Calculated properties

[HSE06] wurtzite AlN in P63mc, Mo on Al's site, net spin 1 μB at charge +2 and 2 μB at charge +1 (remark: such values missed their lab check): reorganisation energy λ for q = +2, starting at the q = +1 equilibrium geometry = 0.77 eV, dimensionless Huang–Rhys coupling constant S for the defect relaxing in charge state +2 from its charge +1 geometry = 11, accepting-mode phonon energy ħΩ for charge state +2, along the +2/+1 configuration coordinate = 63 meV, reorganisation energy λ for q = +1, starting at the q = +2 equilibrium geometry = 0.78 eV, dimensionless Huang–Rhys coupling constant S for the defect relaxing in charge state +1 from its charge +2 geometry = 11, accepting-mode phonon energy ħΩ for charge state +1, along the +2/+1 configuration coordinate = 61 meV
[r2SCAN] InP, In_P center, net spin 0 μB at charge +4 and 1 μB at charge +3 (remark: one charge is never the lowest (negative U); one charge would lose its carrier to a band; such values missed their lab check): reorganisation energy λ for q = +3, starting at the q = +4 equilibrium geometry = 0.56 eV
[DD-r²SCAN] cuprite Cu₂O, Zn_Cu center, net spin 0 μB at charge +1 and 1 μB at charge 0 (remark: such values missed their lab check): reorganisation energy λ for q = +1, starting at the q = 0 equilibrium geometry = 0.31 eV, dimensionless Huang–Rhys coupling constant S for the defect relaxing in charge state +1 from its charge 0 geometry = 41, accepting-mode phonon energy ħΩ for charge state +1, along the +1/0 configuration coordinate = 7 meV, reorganisation energy λ for q = 0, starting at the q = +1 equilibrium geometry = 0.31 eV, dimensionless Huang–Rhys coupling constant S for the defect relaxing in charge state 0 from its charge +1 geometry = 20, accepting-mode phonon energy ħΩ for charge state 0, along the +1/0 configuration coordinate = 14 meV
[HSE06] beta-Si₃N₄ in P6₃/m, no. 176, Al_Si-C_Si associate, net spin 2 μB at charge +1 and 1 μB at charge 0 (remark: the same atoms are lower as another defect; from an extrapolated curve; such values missed their lab check): reorganisation energy λ for q = +1, starting at the q = 0 equilibrium geometry = 0.77 eV, dimensionless Huang–Rhys coupling constant S for the defect relaxing in charge state +1 from its charge 0 geometry = 13